Simulation summary

When delafossite YCuO2 (No. 166) (uniaxial [11-20] strain of +2%, laterally clamped) is calculated with r²SCAN, the strain energy Es is 3.557 meV atom⁻¹ and the uniaxial stress (tension positive) is 3.659 GPa.